At the HSEsol level, a Mg dopant on a Sn site (site 1 of 3) in ordered Sn1.5Si5.5C [P3m1, #156] (1 in every 9 substituted) shows a density of states within about 0.4 eV of the Fermi level of 0.073 states/eV per atom.
At the r2SCAN level, a Cl dopant on a B site in tetragonal Cr2B (12.5% Cl substitution) shows a density of states within about 0.4 eV of the Fermi level of 0.790 states/eV per atom.
At the MS-B86bl level, TiNb3Mo2Al4 [P1, #1] shows a density of states within about 0.4 eV of the Fermi level of 0.703 states/eV per atom.
At the HSE06 level, Cd substituting for Au in PdAuSn [I4mm] (1 in 9) shows a density of states within about 0.4 eV of the Fermi level of 0.298 states/eV per atom.
At the optPBE-vdW level, a neutral Ge self-interstitial in Sr2IrPt3Ge4 [P-4m2, #115] (supercell of 30 atoms) shows a density of states within about 0.4 eV of the Fermi level of 0.436 states/eV per atom.
At the PBEsol level, AlMo6 [C2/m, #12] shows a density of states within about 0.4 eV of the Fermi level of 0.664 states/eV per atom.
According to HSE06, a Fe dopant on a Ga site (next to 6 Ga and 6 Ti) in Ti3TaGa2N2 [P3m1, #156] (1 in every 8 substituted) has a density of states within about 0.4 eV of the Fermi level of 0.318 states/eV per atom, a spin polarisation near the Fermi level of 4.81 %, a net spin moment of the cell of 1.758 μB and a largest spin moment on one atom of 3.261 μB.
At the r2SCAN level, a neutral O interstitial in La2Ni [C2/m] (30-atom cell) shows a density of states within about 0.4 eV of the Fermi level of 1.059 states/eV per atom.
At the PBEsol level, an In dopant on a Sn site in Y4SnBi2 [I-42d, #122] (1 in every 4 substituted) shows a density of states within about 0.4 eV of the Fermi level of 0.838 states/eV per atom.
At the PBEsol level, Ba3TiAl2O9 [P-3m1, #164] (remark: doubtful: the average over energy may be far from the value at the Fermi level itself, and can even change the other way) shows a density of states within about 0.4 eV of the Fermi level of 0.704 states/eV per atom.
According to WC, a Zn dopant on a Ta site in Ta2GaC MAX phase [P63/mmc, #194] (1 in every 16 substituted) has a density of states within about 0.4 eV of the Fermi level of 0.326 states/eV per atom.
According to r2SCAN, Y2RuFe3 [P63/mmc, #194] has a density of states within about 0.4 eV of the Fermi level of 0.710 states/eV per atom, a spin polarisation near the Fermi level of -44.75 % and a largest spin moment on one atom of 2.786 μB.